Calculated properties

- (100) ScRuCoP₂ surface in I-4m2, No. 119, film thickness 7.6 Å: HSE06 hybrid DFT work function φ 4.4 eV
- ScTaO₄ in Pnc2, No. 30: HSE06 hybrid DFT strong-absorption edge at α = 10 × 10⁴ cm⁻¹ 5.764 eV, reflectivity at 589 nm 13.07 %, real refractive index (589 nm) 2.133, extinction coefficient at 589 nm 0.000, real refractive index (193 nm) 3.192, extinction coefficient at 193 nm 0.903